Calculations on a Ga atom (neighbours O at 1.84, 1.85, 1.90 and 1.91 Å; nearest metal Zn at 3.07 Å; 2.88 Å from the defect) at interstitial H (charge +1; as a hydroxyl; nearest metals In at 2.4 Å, In at 2.6 Å, Ga at 2.9 Å, Ga at 3.0 Å and Zn at 3.2 Å) in amorphous InGaZnO4 of low density (5.24 g/cm³) with r2SCAN ΔSCF (remark: not checked against measurements; a learned potential made the glass; without the cell's charged background, about 0.2 eV higher per unit of positive charge) yield a core-electron binding energy shift ΔCEBE of Ga 2p from the Ga mean in the defect-free film of 0.07 eV.